Calculated properties

1. zirconium titanium copper silicide (ZrTiCu2Si4) (P4mm), neutral Si-on-Cu antisite defect, 32-atom cell, chemical potentials of the pure elements: DFT (PBEsol) defect formation energy -0.24 eV
2. scandium iron carbide (Sc3FeC3) (Cmcm), neutral vacant Sc site (site 1 of 2), 28-atom cell, chemical potentials of the pure elements: SevenNet-l3i5 (machine-learned potential) defect formation energy 4.20 eV
3. scandium gallium aluminum oxide (ScGaAl2O6) (P-3m1), (10-10) face, thickness t = 10.9 Å: r2SCAN+rVV10 conduction band minimum below the vacuum level 3.30 eV
4. hafnium zinc nitride (Hf3Zn3N) (Fd-3m), Pb atom occupying a Hf lattice site, 1/12 substitution: vdW-DF near-Fermi-level density of states (DOS, window half-width ≈ 0.4 eV) 0.558 states/eV per atom
5. CaNi4Al8 intermetallic (C2/m), neutral H interstitial defect, calculated in a cell of 26 atoms: vdW-DF3-opt2 near-Fermi-level density of states (DOS, window half-width ≈ 0.4 eV) 0.317 states/eV per atom
6. Pt3Ag5 intermetallic (Cmmm): DFT (PBEsol) average volume per atom 15.9 Å³ per atom
7. A15 SnMo3, Be atom occupying a Sn lattice site, 1/8 substitution: DFT (PBEsol) near-Fermi-level density of states (DOS, window half-width ≈ 0.4 eV) 0.550 states/eV per atom
8. AlGa3SeTe5 (Cm), Bi atom occupying a Te lattice site (site 2 of 5), 1/15 substitution: r2SCAN+D4 (remark: doubtful) total magnetization of the cell 0.223 μ_B, largest on-site spin moment 0.028 μ_B